DFT results

TaIrCoAl (R3m)
functional: MACE-MPA-0 (machine-learned potential)
volume: 14.2 Å³/atom

TiMo<sub>7</sub> (P4/mmm, No. 123)
functional: HSE06
volume: 15.4 Å³/atom